Computed values

compound	theory	remark	defect segregation energy with respect to bulk WSi2 (negative = bound) [eV]
diffusion of the interstitial O along the (112)[1-10] symmetric tilt grain boundary in C11b WSi2	r2SCAN	not checked against measurements; some host atoms leave their sites in the lowest form	-2.04